First-principles data

Formula & System & Functional & Remark & Result \\
\hline
α-quartz SiO2(0001) with a geminal silanol density of 9.7 nm⁻² & N atom (in C12H31N4W; bonded to C and W; N-C 1.45 Å, N-W 1.76 Å) of reacted W(NtBu)2(NMe2)2 (turned into C12H31N4W (with H from the slab, on O)), surface coverage 0.70 nm⁻² & r²SCAN ΔSCF on r²SCAN+rVV10 geometries & its lab check passed, but had no case like this; other products may be lower & N 1s XPS peak position on a binding-energy scale zeroed at the adsorbate-free surface's vacuum level and calibrated with one measured line 402.64 eV \\
a-Si3N4 with 4.3 NH2/nm² and 4.3 NH/nm² & surface N atom (bonded to 2 Si, and to Si of the adsorbate; 1.0 Å below the adsorbate-free surface's top heavy atom) beside the adsorbed product of the step N-H* + SiMe3(NMe2) → N-SiMe3* + HNMe2, surface coverage 0.86 nm⁻² & r²SCAN ΔSCF on r²SCAN+rVV10 geometries & its lab check passed, but had no case like this; one small patch, and a learned potential made the glass; the surface is metastable, as it has a lower form; the product may have lower forms & N 1s XPS peak position on a binding-energy scale zeroed at the adsorbate-free surface's vacuum level and calibrated with one measured line 400.82 eV; ΔBE(N 1s) vs. the substrate peak -0.20 eV; N 1s core-level shift excluding final-state screening, relative to the same line of the substrate -0.19 eV; final-state contribution to the N 1s core-level shift relative to the substrate peak -0.01 eV \\